Calculated properties

ωB97X-D3(BJ) gives the gas-phase oxidative addition Rh(EtCp) + CH3OH → RhH(CH3O)(EtCp) an entropy change from separated reactants to the transition state on the singlet potential energy surface at 298 K and 1 bar of -194.9 J/(mol K) and a ΔZPVE from the separated reactants to the singlet TS of -6.7 kJ mol⁻¹.